First-principles data

## SiMe3(NMe2) adsorbed on TiN(111), with a full layer of O in the places of the next N, adsorbed as the whole molecule, 1.08 per square nanometre
r2SCAN+rVV10 results
remark: an idealized termination; a bond of the surface opens
substrate deformation energy E_def,sub: 1.43 eV
adsorbate contribution to the deformation energy: 0.27 eV
interaction energy of the deformed adsorbate and surface: -2.99 eV
nonlocal correlation contribution to the adsorption energy (dispersion): -0.46 eV

## ZrO2 (Pca2₁) doped with Ti at 6.25% of the cation sublattice, ε = +2% (biaxial), (111) film, Zr30Ti2O64 SQS supercell, uniform P reversal along the tetragonal-mediated path
DFT-LDA results
remark: the same calculation in r2SCAN+rVV10 missed its lab check; real films switch at far lower fields
ideal coercive field from the steepest point of the switching energy profile, forward: 8.6 MV/cm
intrinsic coercive field from max. dE/dP along the path, backward switching: 8.9 MV/cm

## Mo (No. 229), P solute substituting for Mo at the edge dislocation with Burgers vector 1/2⟨111⟩, 1/2⟨111⟩(110) slip system, dislocation line along ⟨112⟩, one defect every 7.7 Å along the dislocation
DFT (PBEsol) results
bulk value of the shortest P bond length: 2.69 Å
Lowdin charge of P, bulk: -0.17 e

## intermediate in the aqueous cleavage of the Si-Cl bond of Si(SiH3)3-Cl (a cluster model of silicon after a halogen's etch) by acid hydrolysis with H3O⁺, 3 further explicit waters, etchant at 1 mol/L, associative path; at this point: adduct
B3LYP-D4/C-PCM results
Si–Cl(leaving group) distance: 2.399 Å
new Si–O bond length: 2.063 Å
angle between the newly bound group and the leaving group at the reaction center: 178 °

## polar orthorhombic (Pca21) HfO2 with Fe on 12.5% of the cation sites and compensating vacancies on 3.12% of the O sites, stress-free, one quasi-random Hf28Fe4O62 cell
DFT (PBEsol) results
remark: not checked against measurements; the gap is narrow, which makes responses unsure
mean electronic dielectric constant: 5.44

## Al(CH3)3 surface species on a RuAl(100) slab with aluminum termination
detailed balance with unit sticking on rev-vdW-DF2 results
remark: this method missed its lab check on binding energies
lg(k_des/s⁻¹) at T = 200 °C: 3.7
lg(k_des/s⁻¹) at T = 300 °C: 6.3
lg(k_des/s⁻¹) at T = 400 °C: 8.1

## α-cristobalite SiO2(101) with 4.9 single silanols per nm², reaction O-H* + SiMe3(NMe2) → O-SiMe3* + HNMe2 (SiMe3(NMe2) = (dimethylamino)trimethylsilane), 1.63 nm² cell, gas at 10 Pa
transition-state theory on optB88-vdW//r2SCAN+rVV10 results
remark: r2SCAN+rVV10 missed its lab check on sticking probabilities
lg(r_net / s⁻¹) per site, competing pathways excluded, T = 150 °C: 2.5
lg(r_net / s⁻¹) per site, competing pathways excluded, T = 250 °C: 1.6
lg(r_net / s⁻¹) per site, competing pathways excluded, T = 350 °C: 1.0
lg(r_net / s⁻¹) per site, competing pathways excluded, T = 450 °C: 0.5

## amorphous InGaZnO4 quenched at 270 K/ps, 10 O atoms (those within 4 Å of the defect) at an O vacancy (charge +2; the missing O was bonded to 1 In and 2 Ga; nearest metals Ga at 1.6 Å, Ga at 2.1 Å, In at 2.3 Å, In at 3.3 Å and Zn at 3.6 Å)
r2SCAN meta-GGA results
remark: not checked against measurements; a learned potential made the glass; includes a lasting rearrangement of the glass; without the cell's charged background, about 0.2 eV higher per unit of positive charge
mean initial-state chemical shift in O 1s binding energy with respect to the same sites in the defect-free host: 0.29 eV

## bare monoclinic HfO2(-111), reaction SiMe3Cl → SiMe3* + Cl* (dissociative adsorption), 1.31 nm² cell
r2SCAN+rVV10 results
new Si-O bond length in the product: 1.67 Å
new Cl-Hf bond length in the product: 2.44 Å

## zinc-blende Ge0.5Si0.5 (No. 216), Pt(Si) center, ordered structure, neutral charge state
PBEsol (partly with r2SCAN force constants) + T-matrix and Boltzmann transport results
remark: the same calculation in r2SCAN missed its lab check; may not be converged in the phonon mesh; rough, as its electronic state depends on the k-points; the real, disordered material conducts heat much less well; rough, as an atom is too loosely held to be harmonic; the force constants are rough
defect concentration at which κ_latt(300 K) is 10% below its defect-free value: 5.3e+17 cm^-3
defect concentration at which κ_latt(300 K) is 50% below its defect-free value: 9.9e+18 cm^-3

## monoclinic (P21/c) HfO2 with Gd on 3.12% of the cation sites and Ta on 3.12% of the cation sites, stress-free, one quasi-random Hf30GdTaO64 cell
r2SCAN meta-GGA results
remark: not checked against measurements
energy referenced to the polar Pca21 structure: -56.3 meV per formula unit

## Ru(0001)-supported Ir3 cluster, unreacted with the surface
r2SCAN+rVV10 results
remark: this method missed its lab check
energy of the heaped or upright form less the flat-lying form: 1.80 eV

## reaction [MoO2(OH)2(H2O)] + C4H6O5 ⇌ [MoO2(C4H4O5)(H2O)2] + H2O in aqueous solution, ligand, in any protonation state: L-malate
LC-ωPBE-D3(BJ)/SMD//B3LYP-D4 with no outer waters results
remark: not checked against measurements, and ωB97M-V/SMD's mean absolute error on binding constants is 8.1 log units
log K at 25 °C: 1.9

## aqueous oxidation of the Si-H bond of Si(OSiH3)(SiH3)(OH)-H (a cluster model of silicon with oxygen) by H2O2, 3 additional explicit waters, etchant concentration 1 mol L⁻¹, via a stepwise oxidation mechanism, not the lowest route located
ωB97M-V/SMD//B3LYP-D4 results
remark: this method missed its lab check; probably too high, as this functional overestimates saddles with a long O-O bond
Gibbs energy of activation at 25 °C taken as the largest increase from the reactants or any preceding minimum: 129.0 kJ/mol

## La/W co-substituted HfO2 (monoclinic, P21/c) with cation fractions of 12.5% and 6.25%, respectively, no applied stress, one SQS realization with cell contents Hf26La4W2O64
r2SCAN meta-GGA results
remark: not checked against measurements; the monoclinic phase is strongly distorted
mean electronic dielectric constant: 4.60

## diamond cubic Si (Fd-3m), interstitial Cu, with the pure elements as reservoirs
r2SCAN with HSE06 band edges results
remark: a lower state may be missing
formation energy with the Fermi level at midgap: 1.44 eV
favoured charge state with the Fermi energy at the middle of the band gap: 1 e

## reaction [Hf(SO4)(OH)2(H2O)3] + HSO4⁻ + H⁺ ⇌ [Hf(SO4)2(H2O)4] + H2O in aqueous solution, ligand, in any protonation state: sulfate
PBE0-D3(BJ)/SMD//B3LYP-D4 with no outer waters and a literature proton hydration energy results
remark: not checked against measurements, and ωB97M-V/SMD's mean absolute error on binding constants is 8.1 log units
log K at 25 °C: 6.2

## single gas-phase pair of neutral Nb and Te atoms, lowest-energy electronic solution found, head-on encounter, energy as ECM
scalar-relativistic ωB97M-V results
remark: not checked against measurements
minimum internuclear distance at a collision energy of 1000 eV: 0.705 Å
minimum internuclear distance at a collision energy of 3000 eV: 0.503 Å

## 2H-MoS2 (No. 194), C(S) center, μi = μi(pure element) for every species
r2SCAN+rVV10 with HSE06 band edges results
remark: not checked against measurements
formation energy with the Fermi level at midgap: 3.87 eV
favoured charge state with the Fermi energy at the middle of the band gap: -1 e

## H2O_ads on nickel (111)
rev-vdW-DF2 results
remark: this method missed its lab check
E_ads (negative if bound): -0.44 eV

## bixbyite In2O3 (Ia-3), interstitial F, charge 0, spin 1/2, about C1 symmetry, nucleus: In with 5 O at 2.11 to 2.21 Å and 1 F at 2.12 Å, 3.16 Å from the atom with the most spin
r2SCAN on HSE06 geometries results
remark: the isotropic part lacks core polarization
A_iso(¹¹⁵In): -10.1 MHz
¹¹⁵In dipolar hyperfine coupling T (A∥ = A_iso + 2T): -0.31 MHz

## amorphous phase of In-Ga-Zn-O with 2:1:2 cation stoichiometry, Ga atom (bonded to 4 O at 1.82 to 1.88 Å), pristine structure from quench run 4
HSE06 on r2SCAN geometries results
remark: such values missed their lab check; a learned potential made the glass; the sign means little, as η is near 1
⁷¹Ga quadrupole coupling constant (C_Q): -12.9 MHz

## δ-H2Y, relaxed using the r2SCAN functional
PBEsol + Boltzmann transport with a constant relaxation time results
remark: the same calculation in r2SCAN missed its lab check on Hall coefficients for a constant mean free path
ordinary Hall coefficient for ωcτ ≪ 1 at 295 K (RH < 0 for electrons): -0.057 ×10⁻¹⁰ m³/C

## intermetallic YZnAl (No. 194), relaxed using the r2SCAN functional
LAK + Boltzmann transport with a constant mean free path results
remark: not checked against measurements
orbital magnetoresistance with the field perpendicular to the current (three-axis average, field × mean free path = 100 T nm): 2.7 %
orbital magnetoresistance with the field perpendicular to the current (three-axis average, field × mean free path = 1000 T nm): 61 %
longitudinal Lorentz-force magnetoresistance Δρ/ρ0 (three-axis mean, B × mean free path = 100 T nm): 1.2 %
longitudinal Lorentz-force magnetoresistance Δρ/ρ0 (three-axis mean, B × mean free path = 1000 T nm): 23 %

## ligand substitution in water (C4H5NO4²⁻ + [Al(H2O)6]³⁺ ⇌ [Al(C4H5NO4)(H2O)3]⁺ + 3 H2O), ligand, in any protonation state: L-aspartate
ωB97M-V/C-PCM//B3LYP-D4 with no outer waters results
remark: the same calculation in ωB97M-V/SMD missed its lab check
log10 of the stability constant at 25 °C: 44.8

## gas-phase dissociation Zr(NH2)2(NMe2)2 → Zr(NH2)(NMe2)2 + NH2
r2SCAN-D4//ωB97X-D3(BJ) results
remark: not checked against measurements
bond dissociation energy (BDE) at 0 K: 4.01 eV

## amorphous phase of In-Ga-Zn-O with 3:1:1 cation stoichiometry, O atom (bonded to 3 In; 3.66 Å from the defect) at interstitial H (charge -1; as H on metal; nearest metals In at 1.8 Å, In at 2.2 Å, Ga at 2.6 Å, In at 2.8 Å and In at 3.4 Å)
r2SCAN meta-GGA results
remark: not checked against measurements; a learned potential made the glass; usually not the lowest form at this charge; includes a lasting rearrangement of the glass; without the cell's charged background, about 0.2 eV higher per unit of positive charge; with the core hole its sign may differ
initial-state O 1s core-level binding energy shift relative to the O average in the defect-free film: -0.01 eV
initial-state O 1s core-level shift (CLS) from the same atom's binding energy in the pristine structure: 0.01 eV

## amorphous In-Zn oxide (In:Zn = 1:3), Zn atom (neighbours O at 1.93, 1.95 and 2.00 Å; H at 1.69 Å; nearest metal Zn at 2.85 Å; 1.69 Å from the defect) at an O vacancy holding one H (charge +1; as H on metal; the missing O was bonded to 2 In and 2 Zn; nearest metals Zn at 1.8 Å, In at 2.2 Å, In at 2.4 Å, Zn at 2.6 Å and Zn at 3.0 Å)
r2SCAN ΔSCF results
remark: not checked against measurements; a learned potential made the glass; without the cell's charged background, about 0.2 eV higher per unit of positive charge
EB(Zn 2p) − ⟨EB(Zn 2p, defect-free film)⟩: 0.29 eV

## bulk InP (F-43m) in which 3.7% of the phosphorus sites are occupied by carbon (impurity density 7.3×10²⁰ cm⁻³), periodically arranged neutral impurities, cell dimensions from r2SCAN+rVV10 for the undoped crystal, no spin-orbit interaction
TASK on r2SCAN geometries results
remark: the same calculation in HSE06 missed its lab check
upward shift of the absorption onset energy: 0.138 eV
optical m* for p-type carriers: 0.513 m0
unscreened plasma frequency: 1.40 eV

## BN (No. 216), (110) antiphase boundary, after in-plane rigid-body translation from the ideal structure, 3% compressive strain normal to the plane, including work against the constant stress, fault spacing 28 Å
TASK on r2SCAN geometries results
remark: not checked against measurements
calculated narrowing of the energy gap Eg: 1.482 eV
valence band maximum relative to that of the perfect crystal: 1.420 eV
conduction band offset relative to the perfect crystal (positive upward): -0.062 eV

## amorphous phase of In-Ga-Zn-O with 2:1:3 cation stoichiometry, O atom (bonded to 2 In and 1 Zn; 2.09 Å from the defect) at interstitial H (charge -1; as a hydroxyl; nearest metals Zn at 2.5 Å, Zn at 2.5 Å, Zn at 2.6 Å, In at 2.7 Å and In at 2.7 Å)
HSE06 on r2SCAN geometries results
remark: such values missed their lab check; a learned potential made the glass; metals trap two of the electrons, and in HSE06 such forms are almost never as stable as charge +1; includes a lasting rearrangement of the glass
¹⁷O NMR quadrupolar coupling parameter C_Q: -6.17 MHz

## GaN (gallium nitride), Hf(Ga) center, charge +1, atom: N with 3 Ga at 1.97 Å and 1 Hf at 2.04 Å, 2.0 Å from the defect
HSE06 ΔSCF on r2SCAN geometries results
remark: such values missed their lab check
N 1s core-level binding energy shift from the defect-free crystal: 0.48 eV